{"compound": "dysprosium oxide", "space_group": "Ia-3", "system": "As at an interstitial site", "method": "DD-RSH-CAM", "remark": "a lower state may be missing; this method missed its lab check", "most positive stable charge state [e]": 5, "lowest stable charge state [e]": -3}
{"compound": "HZO", "space_group": "Cmmm", "system": "P at an interstitial site", "method": "r2SCAN with HSE06 band edges", "remark": "a lower state may be missing; a further charge may be stable", "most positive stable charge state [e]": 5, "lowest stable charge state [e]": -5}
{"compound": "2H-molybdenum ditelluride", "system": "B at an interstitial site", "method": "DD-RSH-CAM", "remark": "a lower state may be missing; this method missed its lab check", "most positive stable charge state [e]": 1, "lowest stable charge state [e]": -1}
{"compound": "LiNbO3-type lithium tantalate", "system": "Sn substitutional on Ta", "method": "r2SCAN with HSE06 band edges", "remark": "this method missed its lab check", "most positive stable charge state [e]": 3, "lowest stable charge state [e]": -1}
{"compound": "alpha-silicon nitride", "system": "Ta substitutional on Si, on the 6c site with 4 N neighbours at a mean 1.74 Å", "method": "DD-RSH-CAM", "remark": "this method missed its lab check", "most positive stable charge state [e]": 1}
{"compound": "tantalum(V) nitride", "space_group": "Cmcm", "system": "Co at an interstitial site", "method": "r2SCAN with HSE06 band edges", "remark": "a lower state may be missing; a charge may not be stable", "most positive stable charge state [e]": 4}
{"compound": "GeSi3", "space_group": "P-4m2", "system": "Cu substitutional on Ge, an ordered alloy", "method": "hybrid DFT (HSE06)", "remark": "a further charge may be stable; this method missed its lab check", "most positive stable charge state [e]": 0.00}
{"compound": "aluminum antimonide", "system": "Mn substitutional on Al", "method": "DD-RSH-CAM", "remark": "this method missed its lab check", "most positive stable charge state [e]": 0.00, "lowest stable charge state [e]": -1}
{"compound": "cubic Y2O3", "space_group": "Ia-3", "system": "interstitial Ag", "method": "hybrid DFT (HSE06)", "remark": "a lower state may be missing; the carriers may be the host's own; a charge may not be stable; a further charge may be stable; this method missed its lab check", "most positive stable charge state [e]": 3}
{"compound": "3C-SiC", "space_group": "F-43m", "system": "Gd on C's site", "method": "hybrid DFT (HSE06)", "remark": "a charge may not be stable; not checked against measurements", "most positive stable charge state [e]": 4}
{"compound": "ZrO2", "space_group": "P42/nmc", "system": "Ru on Zr's site", "method": "DD-RSH-CAM", "remark": "a further charge may be stable", "most positive stable charge state [e]": 4, "lowest stable charge state [e]": -4}
{"compound": "zincblende cadmium sulfide", "space_group": "F-43m", "system": "F substitutional on S", "method": "r2SCAN with HSE06 band edges", "remark": "this method missed its lab check", "most positive stable charge state [e]": 1, "lowest stable charge state [e]": 0.00}
{"compound": "Ge on Mo's site in free-standing monolayer 2H-MoS2", "method": "dielectric-dependent range-separated hybrid r2SCAN", "maximum stable charge state [e]": 1, "most negative stable charge state [e]": -2}
{"compound": "2H-tungsten diselenide", "system": "Br substitutional on Se", "method": "r2SCAN+rVV10 with HSE06 band edges", "remark": "a further charge may be stable; this method missed its lab check", "most positive stable charge state [e]": 1, "lowest stable charge state [e]": 0.00}
{"compound": "CuAu-ordered GaAlAs2", "space_group": "P-4m2", "system": "Au on Al's site, an ordered alloy", "method": "hybrid DFT (HSE06)", "most positive stable charge state [e]": 1, "lowest stable charge state [e]": -2}
{"compound": "zircon (ZrSiO4)", "system": "K at an interstitial site", "method": "DD-RSH-CAM", "remark": "a lower state may be missing; the carriers may be the host's own; a further charge may be stable; this method missed its lab check", "most positive stable charge state [e]": 1, "lowest stable charge state [e]": 0.00}
{"compound": "rhombohedral lanthanum aluminate", "system": "Pt at an interstitial site", "method": "DD-RSH-CAM", "remark": "a lower state may be missing; a further charge may be stable; a charge may not be stable; the carriers may be the host's own; this method missed its lab check", "most positive stable charge state [e]": 4}
{"compound": "2H-tungsten disulfide", "space_group": "P63/mmc", "system": "Ir substitutional on W", "method": "hybrid DFT (HSE06)", "most positive stable charge state [e]": 1, "lowest stable charge state [e]": -1}
{"compound": "rhombohedral barium titanate", "system": "La substitutional on Ti", "method": "DD-RSH-CAM", "remark": "a lower state may be missing; a charge may not be stable; the carriers may be the host's own; a further charge may be stable; this method missed its lab check", "most positive stable charge state [e]": 1}
{"compound": "alpha-Ga2O3", "space_group": "R-3c", "system": "interstitial Al", "method": "DD-RSH-CAM", "remark": "a further charge may be stable; a lower state may be missing; this method missed its lab check", "most positive stable charge state [e]": 3, "lowest stable charge state [e]": 0.00}
{"compound": "rutile TiO2", "space_group": "P42/mnm", "system": "Ca on Ti's site", "method": "DD-RSH-CAM", "remark": "a further charge may be stable", "most positive stable charge state [e]": 0.00, "lowest stable charge state [e]": -2}
{"compound": "In3AlAs4", "space_group": "P-43m", "system": "interstitial H, an ordered alloy", "method": "hybrid DFT (HSE06)", "remark": "a lower state may be missing", "most positive stable charge state [e]": 1, "lowest stable charge state [e]": -1}
{"compound": "zincblende boron arsenide", "system": "Mo at an interstitial site", "method": "DD-RSH-CAM", "remark": "a lower state may be missing; this method missed its lab check", "most positive stable charge state [e]": 1, "lowest stable charge state [e]": 0.00}
{"compound": "boron nitride", "space_group": "F-43m", "system": "Ge substitutional on B", "method": "r2SCAN with HSE06 band edges", "remark": "a further charge may be stable; this method missed its lab check", "most positive stable charge state [e]": 1, "lowest stable charge state [e]": 0.00}